First-principles data

[r2SCAN+rVV10] lithium (100) on top of zirconium monogermanide (010): work of separation = 1.77 J/m², shortest distance across = 2.44 Å, contact potential = -0.570 eV
[r2SCAN+rVV10 with HSE06 band edges] 1L gallium selenide supported on Td-WTe2 (remark: this method failed a lab check: a barrier's change between two contacts, against spectra): electron barrier = 1.11 eV, hole barrier = 1.88 eV
[r2SCAN+rVV10 with HSE06 band edges] P63/mmc AgCoO2(0001) on Pnma TlF3(010): valence offset (film less substrate) = 2.56 eV, conduction offset (film less substrate) = 2.12 eV
[HSE06 with spin–orbit coupling] Al0.125Ga0.875As0.875Sb0.125/In0.125Ga0.875As interface grown on GaAs0.875Sb0.125(001): electron barrier from the first layer into the second = -0.233 eV, hole barrier from the first layer into the second = 0.0761 eV, calculated first layer's gap = 1.20 eV, calculated second layer's gap = 1.04 eV
[r2SCAN+rVV10 with HSE06 band edges] Fm-3m CaSe(100) on Ia-3 AgSbF6(100): valence offset (film less substrate) = 2.97 eV, conduction offset (film less substrate) = 2.48 eV
[r2SCAN+rVV10] molybdenum phosphide (10-10) on top of barium telluride (100) (remark: this method failed a lab check: work of separation): work of separation = 0.724 J/m²
[r2SCAN+rVV10 with HSE06 band edges] CdCl2 on WSe2: electron barrier from the lower sheet into the upper = -0.0320 eV
[HSE06 with spin–orbit coupling] gallium arsenide/aluminum arsenide interface grown on GaAs0.75P0.25(110): electron barrier from the first layer into the second = -0.113 eV, hole barrier from the first layer into the second = 0.586 eV, calculated first layer's gap = 1.38 eV, calculated second layer's gap = 1.85 eV [measured: the interface of GaAs with AlAs: conduction band offset = 0.29 eV (AlAs's edge is the higher, 300 K), valence band offset = 0.42 eV (in size)]
[r2SCAN+rVV10] P31c Si3N4(10-10) on P21/c SrNb2O6(010): work of separation = 1.75 J/m², shortest distance across = 1.63 Å, interface dipole = 1.40 eV
[r2SCAN+rVV10 with HSE06 band edges] zinc chromite (110)/aluminum arsenide (110): valence offset (film less substrate) = -1.70 eV, conduction offset (film less substrate) = 0.579 eV
[r2SCAN+rVV10] Cmcm CaAg(001) on R-3m Sb(0001): work of separation = 1.28 J/m², shortest distance across = 2.75 Å, contact potential = -1.11 eV
[r2SCAN+rVV10] P63/mcm Ti5Si3(10-10) on Fd-3m LaRh2(100): work of separation = 3.91 J/m², shortest distance across = 2.30 Å, contact potential = -0.249 eV
[r2SCAN+rVV10] Sn(100) on Hf-ended SrHfO3(101) (orthorhombic perovskite structure): spacing = 2.58 Å
[r2SCAN with HSE06 band edges] nickel monosilicide on InAlAs2 (001) (remark: this method failed a lab check: a barrier's change between two contacts on one III–V crystal; this method failed a lab check: a barrier's change between two nitrides or other such compounds on Si or Ge): electron barrier = 0.611 eV, hole barrier = 0.749 eV
[DFT (r2SCAN)] ordered Ni3Ge0.5Si0.5 in #123: density = 8.78 g/cm³, energy above competing phases = 0 meV/atom, cohesive energy = 4.90 eV/atom, states at Fermi level = 0.52 per eV per atom
[r2SCAN+rVV10] titanium silicon carbide (10-12) on top of magnesium oxide (100): shortest distance across = 1.96 Å, interface dipole = 1.31 eV
[r2SCAN+rVV10] tungsten (110)/rock salt-type magnesium oxide (001) interface: spacing = 2.53 Å
[r2SCAN+rVV10] calcium titanate (001) on top of magnesium fluoride (100): work of separation = 1.64 J/m², shortest distance across = 2.00 Å, interface dipole = -1.91 eV
[DFT (r2SCAN)] CaLa2Bi2 in #62: calculated band gap = 0.00 eV
[r2SCAN+rVV10 with HSE06 band edges] KPrS2 (10-14)/germanium monosulfide (100), lattice match 2 (remark: 4f levels left out): valence offset (film less substrate) = -1.12 eV, conduction offset (film less substrate) = 0.266 eV
[r2SCAN+rVV10 with HSE06 band edges] Bi2Te2S/bismuth oxybromide bilayer (remark: this method failed a lab check: barrier for holes): hole barrier from the lower sheet into the upper = -2.29 eV
[r2SCAN+rVV10] indium monoselenide (0001) (P-6m2) on top of lithium iodide (100): work of separation = 0.179 J/m², shortest distance across = 3.69 Å, interface dipole = 0.139 eV
[r2SCAN with HSE06 band edges] nickel monosilicide on gallium antimonide (110) (remark: this method failed a lab check: a barrier's change between two contacts on one III–V crystal; this method failed a lab check: a barrier's change between two nitrides or other such compounds on Si or Ge): electron barrier = 0.292 eV, hole barrier = 0.245 eV
[r2SCAN+rVV10] PtO2 on WSe2: binding energy = 18.1 meV/Å², spacing = 3.09 Å, interface dipole = 0.226 eV
[r2SCAN+rVV10] tetragonal yttrium disilicide (103) on top of iridium (100): work of separation = 5.54 J/m², shortest distance across = 2.34 Å, contact potential = -1.42 eV
[r2SCAN with HSE06 band edges] yttrium arsenide on gallium arsenide (110) (remark: this method failed a lab check: a barrier's change between two contacts on one III–V crystal; this method failed a lab check: a barrier's change between two nitrides or other such compounds on Si or Ge): electron barrier = 0.825 eV, hole barrier = 0.401 eV
[DFT (PBEsol)] Hf2Ti2N3 in C2/m: formation energy = -1.74 eV per atom
[r2SCAN+rVV10] Ti5Si4 (100) on top of RbErS2 (0001) (remark: this method failed a lab check: work of separation): work of separation = 0.251 J/m²
[r2SCAN+rVV10 with HSE06 band edges] manganese aluminum (201)/calcium monophosphide (10-10) Schottky contact (remark: this method failed a lab check: a barrier's change between two metals on one substrate): electron barrier = 0.336 eV, hole barrier = 0.691 eV
[HSE06 with r2SCAN's spin-orbit shift] SnO on MoSSe: calculated lower sheet's gap = 1.94 eV, calculated upper sheet's gap = 3.96 eV
[r2SCAN+rVV10 with HSE06 band edges] NdHg (100)/zinc gallate (100) Schottky contact (remark: this method failed a lab check: a barrier's change between two metals on one substrate; 4f levels left out): electron barrier = 0.234 eV, hole barrier = 4.18 eV
[r2SCAN with HSE06 band edges] silver on InGaAs2 (110) (remark: this method failed a lab check: a barrier's change between two contacts on one III–V crystal; this method failed a lab check: a barrier's change between two nitrides or other such compounds on Si or Ge): electron barrier = 0.156 eV, hole barrier = 0.363 eV